## Co2TeO3Cl2 (space group No. 11), nanosheet, 1L
DFT (r2SCAN) results
net magnetic moment μ: 0.75 μB per atom

## intermetallic RhCo (space group No. 123), (110) surface, 9.2 Å slab
hybrid DFT (HSE06) results
remark: doubtful: the run may have ended in a false, metastable or unconverged electronic or spin state
net magnetic moment μ: 1.68 μB per atom

## intermetallic Ce2Ni2Sn (space group No. 71), (010) surface, 11.5 Å slab
DFT (PBEsol) results
net magnetic moment μ: 0.21 μB per atom

## intermetallic FePd2Au (space group No. 123), (110) surface, 7.8 Å slab
DFT (PBEsol) results
net magnetic moment μ: 0.93 μB per atom

## intermetallic Co2Pt (space group No. 139), (110) surface, 5.6 Å slab
hybrid DFT (HSE06) results
net magnetic moment μ: 1.55 μB per atom

## Fe4CoAl (space group P4/mmm), (101) surface, 10.7 Å film
BEEF-vdW results
net magnetic moment μ: 1.91 μB per atom

## Ba2CuSi2O7 (space group No. 113)
hybrid DFT (HSE06) results
net magnetic moment μ: 0.08 μB per atom

## FeRh4Si2 (space group R-3m), (10-11) surface, 6.9 Å film
DFT (PBEsol) results
net magnetic moment μ: 0.61 μB per atom

## cesium sodium titanium chloride Cs2NaTiCl6, slab cut parallel to the (110) plane, ~11 Å thick, outermost Cl replaced by I
SOGGA results
net magnetic moment μ: 0.10 μB per atom

## UNi2Sn (space group Fm-3m), (110) surface, 4.5 Å film
PBEsol+SOC results
net magnetic moment μ: 0.37 μB per atom

## Co3Ir3Cu2Al6 (space group Pm)
hybrid DFT (HSE06) results
net magnetic moment μ: 0.50 μB per atom

## lithium chromium bromide LiCrBr4 (space group No. 10), nanosheet, layer count 3
TASK results
net magnetic moment μ: 0.50 μB per atom

## intermetallic UHg2 (space group No. 191), (10-10) surface, 8.8 Å slab
PBEsol+SOC results
net magnetic moment μ: 1.08 μB per atom

## hafnium vanadium tin sulfide HfV2SnS8 (space group No. 6), nanosheet, 1L
rVV10 results
net magnetic moment μ: 0.17 μB per atom

## intermetallic CoPdNi2 (space group No. 119), (100) surface, 7.1 Å slab
rMS-RPBEl results
net magnetic moment μ: 0.98 μB per atom

## Co2ZnAl3 (space group P4/mmm), (110) surface, 6.1 Å film
hybrid DFT (HSE06) results
net magnetic moment μ: 0.40 μB per atom